Calculated properties

DD-RSH-CAM run on rhombohedral Bi2Te3 (R-3m), F on Te's site, on the 3a site with 6 Bi neighbours at a mean 3.27 Å finished: nearest-neighbour F–Bi distance, charge state +1 = 2.50 angstrom, F displacement from the ideal lattice site, charge state +1 = 1.24 angstrom, nearest-neighbour F–Bi distance, charge state -1 = 2.53 angstrom, F displacement from the ideal lattice site, charge state -1 = 1.36 angstrom